{"compound": "a-In-Ga-O (In:Ga = 1:2) containing an H_i defect", "method": "r2SCAN + transition-state theory", "remark": "a learned potential made the glass; the activation energy is too high, to judge by measurements", "standard deviation over samples of Ea for defect diffusion, charge state +1, T from 100 to 400 °C [eV]": 0.17}
{"compound": "the reaction H2* → 2 H* on Si-terminated NiSi2(111)", "method": "rev-vdW-DF2", "remark": "not checked against measurements", "energy change of the surface reaction, each species adsorbed on its own [eV]": -0.52}
{"compound": "α-cristobalite SiO2(101) with 4.9 OCH3 per nm²", "system": "recoil ejection of CH3 from the surface, kick along the outward normal to the group CH3 as a whole, which has 1 C-O bond to the surface and whose C lies 1.02 Å below the highest atom, 1.63 nm² cell at 0 K, one trajectory after a recoil of 6.186 eV", "method": "r2SCAN molecular dynamics", "normal kinetic energy of CH3 at 6.09 fs [eV]": 4.82, "normal kinetic energy of CH3 at 13.88 fs [eV]": 2.71, "normal kinetic energy of CH3 at 23.36 fs [eV]": 1.27, "normal kinetic energy of CH3 at 38.75 fs [eV]": 0.48, "normal kinetic energy of CH3 at 65.75 fs [eV]": 0.15, "normal kinetic energy of CH3 at 109.25 fs [eV]": 0.08}
{"compound": "iridium (Ir)", "space_group": "Fm-3m", "system": "phosphorus interstitial", "method": "DFT (r2SCAN)", "remark": "not checked against measurements", "site energy of P relative to its most favourable site, E_f − E_f,min [eV]": 1.96}
{"compound": "amorphous oxide with a metal composition of In:Ga:Zn = 2:1:1", "system": "In atom (neighbours O at 2.00, 2.03, 2.09 and 2.12 Å; nearest metal In at 3.16 Å; 2.61 Å from the defect) at an O vacancy (charge +2; the missing O was bonded to 3 In and 1 Zn; nearest metals In at 2.4 Å, Zn at 2.5 Å, In at 2.6 Å, In at 2.6 Å and In at 3.4 Å)", "method": "HSE06 ΔSCF on r2SCAN geometries", "remark": "not checked against measurements; a learned potential made the glass; without the cell's charged background, about 0.2 eV higher per unit of positive charge", "In 3d BE shift vs. mean In BE of the defect-free film [eV]": 0.81}
{"compound": "(2×2)-O_hcp/Ru(0001) at θ_O = 0.25", "system": "O atom (bonded to O, and to Ru of the surface) of intact adsorbed O3, θ = 0.99 nm⁻²", "method": "RPBE ΔSCF on r2SCAN+rVV10 geometries", "remark": "not checked against measurements; at best metastable, as a reacted form is lower", "O 1s BE shift vs. O bound to O in O3(g), with the adsorbate-free surface's work function added [eV]": -5.63}
{"compound": "Si0.5Ge0.5(100) surface with OH bound to the Si atom and H to the Ge atom of each dimer, on alternating sides of the row", "system": "surface Si atom (bonded to 2 Si and Ge, and to O of the adsorbate; 2.8 Å below the adsorbate-free surface's top heavy atom) beside reacted O2 (inserted into a surface Si-Si bond), θ = 0.82 nm⁻²", "method": "PBEsol ΔSCF on r2SCAN+rVV10 geometries", "remark": "one random arrangement of the alloy; other products may be lower", "Si 2p3/2 core-electron binding energy (CEBE) from the adsorbate-free substrate's vacuum level on a scale anchored to one measured line [eV]": 104.45, "ΔBE(Si 2p3/2) vs. the substrate peak [eV]": 0.69}
{"compound": "amorphous In2O3", "system": "O atom (neighbours In at 2.10 Å (which has 5 O), In at 2.21 Å (6 O), In at 2.21 Å (6 O); 2.48 Å from the defect) at an O vacancy (charge +2; the missing O was bonded to 3 In; nearest metals In at 2.5 Å, In at 2.7 Å, In at 2.8 Å, In at 2.9 Å and In at 3.6 Å)", "method": "r2SCAN ΔSCF", "remark": "not checked against measurements; a learned potential made the glass; without the cell's charged background, about 0.2 eV higher per unit of positive charge", "O 1s BE shift vs. mean O BE of the defect-free film [eV]": -0.54}
{"compound": "amorphous In-Ga-Zn oxide (In:Ga:Zn = 1:3:2)", "system": "Zn atom (bonded to 5 O; 2.50 Å from the defect) at an O vacancy (charge +2; the missing O was bonded to 1 In, 1 Ga and 2 Zn; nearest metals In at 2.4 Å, Zn at 2.5 Å, Zn at 2.8 Å, Ga at 3.0 Å and Ga at 3.3 Å)", "method": "HSE06 on r2SCAN geometries", "remark": "such values missed their lab check; a learned potential made the glass", "C_Q (e²qQ/h) of ⁶⁷Zn [MHz]": 23.2}
{"compound": "the gas-phase protolysis CoCp(CO)2 + N2H4 → Co(NH2NH)(CO)2 + CpH", "method": "ωB97X-D3(BJ)", "ΔS of reaction at 1 bar and 298 K [J/(mol K)]": 9.3, "vibrational zero-point term in ΔrH [kJ mol⁻¹]": -3.3}
{"compound": "the gas-phase dissociation InH3 → InH2 + H", "method": "ωB97M-V//ωB97X-D3(BJ)", "remark": "not checked against measurements", "BDE at 0 K [eV]": 3.06}
{"compound": "gas-phase reaction [B(OMe)3]2 → 2 B(OMe)3", "method": "ωB97M(2)//PBE0-D3(BJ)", "remark": "not checked against measurements; the dimer is a loose pair", "dissociation enthalpy at 298 K [kJ mol⁻¹]": 22.6}